Computed values

formula  space group  system  functional  remark  result  expt.
SnMg₄SiO₈  F4̄3m  neutral hydrogen at an interstitial site (Hᵢ), 28-atom supercell  GGA-PBE  -  maximum atomic displacement in the host lattice 0.267 Å  -
PdMnAs  P31m  neutral manganese-on-arsenic antisite (Mn_As) (next to 6 Mn and 3 Pd), 27-atom supercell  GGA-PBE  -  average displacement of first-nearest-neighbor atoms away from the defect site -0.014 Å; maximum atomic displacement in the host lattice 0.789 Å  -
Si(001) slab  -  H-terminated 9.6 Å slab  GGA-PBE  -  calculated lowest direct bandgap 1.324 eV  bulk Si (Fd-3m): smallest direct gap = 3.4 eV (298 K, at Γ)
In3AlN4  Pmmm  -  GGA-PBE  -  D_calc 7.404 g/cm3; nearest-neighbor distance averaged over all atoms 2.223 Å; unit cell dimension a 3.209 Å; unit-cell parameter b 4.599 Å; lattice parameter c 6.497 Å; average distance from In to its 6 nearest neighbors 2.321 Å  -
Al2TeSe  -  Bi substituting for Se in a sheet, 1 in 9  PBE0@PBE  doubtful  electron affinity 4.44 eV  -
cubic HfSrO₃  Pm3̄m  neutral vacancy on the strontium sublattice (V_Sr), pure-element reservoirs, 40-atom supercell  SevenNet-0 (machine-learned potential)  -  defect formation energy 7.46 eV  -
fluorite-type CoSi2  Fm-3m  (111) surface, 9.2 Å film  GGA-PBE  -  average DOS within approximately ±0.2 eV of the Fermi level 0.696 states/eV per atom  -
GaInNAs(112̄0) slab  P3m1  3.7 Å thin film  DFT-LDA  doubtful: it includes the strain energy of another functional's geometry  surface formation energy 0.20 J/m²  -
AlGaNi₄Re₂(100) slab  C2/m  7.1 Å thin film  GGA-PBEsol  -  nearest-neighbor distance averaged over all atoms 2.407 Å; distance between the top and bottom atomic planes of the slab 6.573 Å; shortest nearest-neighbor distance 2.349 Å  -
Al₄As₂PSb  Pm  -  PET-MAD-S 1.6 (machine-learned potential)  -  K_0 65 GPa  -
Bi₂O₂S(101) slab  I4/mmm  10.9 Å thin film  PBE+D3(BJ)  -  electron affinity 3.01 eV  -
Ni₅PtPd₂  P4/mmm  iron incorporated on the palladium sublattice (Fe_Pd), Fe doping level: 25%  GGA-PBE  -  average DOS within approximately ±0.4 eV of the Fermi level 1.294 states/eV per atom; degree of spin polarisation around E_F -53.00 %; M_tot per cell 11.02 μB; max. atomic spin moment m_s 2.915 μB  -